DFT-r2SCAN run on Be2Hf (P6/mmm) finished: cell volume per atom = 13.0 Å³/atom
DFT-HSE06 run on BaLaAu2Zn2 intermetallic (P-3m1, #164), Ga-for-Zn substitution, dopant: Ga, 25% finished: DOS within ~0.4 eV of EF = 0.602 states/eV per atom